Simulation summary

amorphous In-Ga-Zn oxide (In:Ga:Zn = 5:1:3), O atom (bonded to 2 In and 2 Zn; 3.41 Å from the defect) at an O vacancy (charge +2; the missing O was bonded to 2 In and 2 Zn; nearest metals Zn at 1.8 Å, Zn at 2.0 Å, In at 2.4 Å, In at 2.4 Å and Ga at 3.1 Å) | HSE06 on r²SCAN geometries (remark: such values missed their lab check; a learned potential made the glass; includes a lasting rearrangement of the glass) | C_Q (e²qQ/h) of ¹⁷O -2.35 MHz
monoclinic HfO2(001) with 7.6 bridging OH nm⁻², etch step *Hf + *OH + HF(g) + NH3(g) → *Hf-F + H2O(g) + NH3(g) (HF turning OH into H2O, with NH3 as the proton's relay), 1.06 nm² surface cell | HSE06-D3(BJ)//r²SCAN+rVV10 (remark: not checked against measurements; a barrierless path may exist; a higher saddle may lie on the way; the saddle covers only a later part of the step) | activation barrier relative to the initial state 0.32 eV | ΔETS (relative to the separated reactants) -1.51 eV
amorphous In-Zn oxide (In:Zn = 1:1), Zn atom (bonded to 4 O; 3.52 Å from the defect) at an O vacancy with one H 2.2 Å away (charge -1; as H on metal; the missing O was bonded to 2 In and 1 Zn; the metals nearest to the vacant site are Zn at 1.7 Å, In at 1.7 Å, In at 1.9 Å, Zn at 3.1 Å and Zn at 3.5 Å) | HSE06 on r²SCAN geometries (remark: such values missed their lab check; a learned potential made the glass; it may ionize in a larger cell; metals trap two of the electrons, and in HSE06 such forms are almost never as stable as charge +1) | QCC C_Q for Zn-67 44.4 MHz
gas-phase protolysis Ir(MeCp)(cod) + N2H4 → Ir(NH2NH)(cod) + MeCpH, MeCpH: 1-methylcyclopentadiene, cod: 1,5-cyclooctadiene | r²SCAN-D4//ωB97X-D3(BJ) (remark: the same calculation in ωB97M-V missed its lab check on transition metals' reaction enthalpies) | enthalpy change of the reaction at 298 K 125.9 kJ mol⁻¹
hydroxylated wurtzite ZnO(0001), OH_br density = 5.6 nm⁻² (br = bridging), reaction O-InMe(dmp)* + H2O → O-In(OH)(dmp)* + CH4 (co-reactant's ligand exchange; following O-H* + InMe2(dmp) → O-InMe(dmp)* + CH4; the grafted In is bonded to one O and one OH of the surface; dmp = 3-dimethylaminopropyl), 1.08 nm² surface cell | HSE06-D3(BJ)//r²SCAN+rVV10 (remark: not checked against measurements; the polar slab has an unscreened field; the reference surface relaxed to a lower form) | ΔE_ads before reaction (negative if bound) -1.02 eV | E_rxn at the most stable site found (separated products vs. separated reactants) -0.72 eV
wurtzite GaN [P6_3mc], Ca_Ga–Fe_Ga pair, lowest-energy structure taken separately for each charge | DD-r²SCAN (remark: not checked against measurements) | lowest principal elastic dipole moment at charge +1 and EF = Ev (positive sign: defect expands the lattice) 9.4 eV | intermediate principal value of the force dipole tensor (elastic dipole, positive for dilation of the crystal) in the +1 charge state, EF at the valence band top 17.6 eV | largest principal value of the elastic dipole tensor in charge state +1 with the Fermi level at the VBM (positive for lattice expansion) 18.4 eV
gaseous Mg(OAc), name: (acetato)magnesium | binary-encounter-Bethe (BEB) theory on G0W0 levels//ωB97X-D3(BJ) (remark: not checked against measurements) | 8 eV total electron ionisation (EI) cross-section 0.250 Å² | 10 eV total electron ionisation (EI) cross-section 0.783 Å² | 12 eV total electron ionisation (EI) cross-section 1.30 Å² | 15 eV total electron ionisation (EI) cross-section 2.39 Å² | 20 eV total electron ionisation (EI) cross-section 4.53 Å² | 30 eV total electron ionisation (EI) cross-section 7.57 Å²
a free-standing (001) film of 6 cation layers cut from monoclinic (P21/c) ZrO2, 2×1 cell, bare, doped with 1 Mg for Zr and 1 O vacancy per 54 Å² cell, dopants in the middle layers | one-shot HSE06 on r²SCAN+rVV10 orbitals and geometries (remark: not checked against measurements; the doped film is only metastable; the k-mesh can miss a band edge) | ionisation potential referenced to the higher of the two faces' vacuum levels 8.87 eV | ionization energy (IE) on the side with the lower vacuum energy 8.62 eV | electron affinity of the surface with the higher vacuum level 3.70 eV | electron affinity (E_vac − EC), lower-E_vac surface 3.45 eV | calculated bandgap energy (counting any surface states) 5.17 eV
amorphous TiSi2O6, reaction Si-O + NH3 → Si-NH2 + H-O of one molecule with one Si-O bond, at one 1.63 Å bond picked as typical, with the attacked Si bonded to 4 O, and the leaving O to 2 Si at an angle of 126° to the bond | PBE0-D3(BJ) on r²SCAN+rVV10 geometries (remark: the same calculation in r2SCAN+rVV10 missed its lab check on reaction energies; a learned potential made the glass; other bonds change too; the search is unsure in glasses with a metal; counted from a lower form of the glass) | energy change on reaction, starting from the free gas and the gas-free glass (negative when favoured) 0.72 eV
wurtzite AlN [P6_3mc], Ge_Al–Hf_Al pair, charge -1, spin 1/2, about Cs symmetry, nucleus: Ge with 3 N at 1.99 to 2.00 Å and 1 Hf at 2.59 Å, part of the defect, 2.59 Å from the atom with the most spin | DD-PBE0 on HSE06 geometries (remark: the isotropic part lacks core polarization) | isotropic hyperfine coupling A_iso of the ⁷³Ge nucleus 74.7 MHz | uniaxial part (A∥ − A_iso)/2 of the Ge-73 hyperfine tensor -5.88 MHz
α-cristobalite SiO2(101) with 4.9 single silanols per nm², band of the Si-O stretch of O bonded to Ru and Si (mixed with the motion of the slab's own bonds; one mode per cell) at the reacting site after the step O-H* + Ru(EtCp)(dmpd) → O-Ru(dmpd)* + EtCpH (dmpd = 2,4-dimethylpentadienyl), 1.6 nm² cell | rev-vdW-DF2 (remark: such values missed their lab check in r2SCAN+rVV10; the product may have lower forms) | ν̃_harm 1042 cm^-1
gaseous InH2(NHtBu), name: (tert-butylamido)dihydridoindium | binary-encounter-Bethe (BEB) theory on G0W0 levels//ωB97X-D3(BJ) (remark: this method missed its lab check) | maximum total electron ionization cross section σ_max 19.7 Å²